DFT results

Q: What does r2SCAN+rVV10 give for a full inhibitor layer of pyridine (bound by pyridine → pyridine*) on amorphous Al2O3 with 7.2 OH per nm² (1.11 nm² cell, 0.9 molecules per nm²) (remark: one more molecule would fit; one patch of a glass that a learned potential made; the slab has a lower form)?
A: The average nitrogen–aluminum distance for the bonds that attach the adsorbate to the surface is 2.04 angstrom, the mean Q_Bader of a molecule's largest adsorbed fragment is 0.01 e and the Δμ per cell vs. the uninhibited surface (positive for positive end outward) is 0.66 e Å.